We ran PET-MAD-S 1.6 (machine-learned potential) on Pb$_{\mathrm{Sb}}$ in CoNi$_2$Sb [P4/mmm, tetragonal] (site fraction 1/8) and found that its substitution energy is 1.2 eV.